Compound; Case; Method; Ionization energy [eV]
Na₃Ba₃As₂Bi; (101̄0)-oriented film, about 7 Å thick (on the ordered crystal's own axes), with Ca for the outermost Ba; r²SCAN; 3.06